Task: estimate the PBEsol+U result for the (010) facet of monoclinic Cu2 Se3 Si1 (space group Cc, #9) (17.4 Å thick layer).
Answer: electron affinity χ 4.74 eV

Task: estimate the LDA result for trigonal Ga6 Ir2 Rh1 (space group P$\bar{3}$m1, #164).
Answer: N(E) within ~0.4 eV of E$_{F}$ 0.423 states/eV per atom

Q: What does PET-OMat-S (machine-learned potential) give for MgPt4Zn2Ge (space group P4/mmm)?
A: The elastic stiffness c44 is 50.35 GPa and the Poisson's ratio (Hill) is 0.348.

Q: What does r²SCAN+rVV10 give for the point defect V$_\text{Cu}^{0}$ in rhombohedral Cu1 Rh2 Sr3 (space group R$\bar{3}$c, #167) (relative to the pure elements, supercell of 24 atoms)?
A: The energy of formation is 0.69 eV.

Task: estimate the M06-SX result for monoclinic Cs4 O4 Rh1 (space group C2/m, #12).
Answer: net spin moment 0.33 μ_B/atom

Task: estimate the MS1 result for the point defect Sn$_\text{Ta}^{0}$ in cubic Fe2 Sn1 Ta1 (space group Fm$\bar{3}$m, #225) (relative to the pure elements, supercell of 32 atoms) (remark: not the ground state; doubtful: it includes the strain energy of another functional's geometry).
Answer: energy of formation 1.12 eV

Q: What does SCAN+rVV10 give for the (10-11) surface of Ba2SeH2 (space group P-3m1) (17.3 Å film) (remark: doubtful: it includes the strain energy of another functional's geometry)?
A: The surface energy per unit area is 0.79 J/m2.

Q: What does r²SCAN give for tetragonal Au1 Ni1 Pd2 (space group P4/mmm, #123)?
A: The net spin moment is 0.38 μ_B/atom.

Task: estimate the HSE result for tetragonal Bi2 O2 Te1 (space group I4/mmm, #139).
Answer: computed width of the largest electronic gap close to E$_{F}$ 0.285 eV and computed ε(lowest unoccupied) − ε(highest occupied) 0.285 eV

Q: What does LDA give for hexagonal Mn4 N3 Zn1 (space group P6$_{3}$/mmc, #194)?
A: The N(E) within ~0.4 eV of E$_{F}$ is 0.652 states/eV per atom, the near-E$_{F}$ spin polarization is -17.64 % and the maximum local spin moment is 2.319 μB.

Task: estimate the r²SCAN result for rhombohedral Cu6 Pt1 (space group R$\bar{3}$, #148).
Answer: a 6.808 Å and c lattice constant 6.324 Å

Task: estimate the r²SCAN result for a neutral O interstitial in Cs2InCrBr6 (space group Fm-3m) (30-atom cell) (remark: not the ground state; doubtful: two programs disagree under PBEsol).
Answer: maximum local spin moment 3.648 μB